Simulation summary

According to r²SCAN+rVV10, a full inhibitor layer of methanesulfonic acid (bound by MeSO3H → CH3SO3* + ½ H2) on bare tungsten(110) (1.48 nm² periodic slab, molecular surface concentration 6.1 nm⁻²) has a mean length of the O-W bonds to the surface of 2.17 Å, a mean length of the S-W bonds to the surface of 3.00 Å, a mean Bader charge of a molecule's largest adsorbed fragment of -0.72 e and a change in the cell's dipole moment from the uninhibited surface (positive if its positive end points outward) of 1.53 e Å.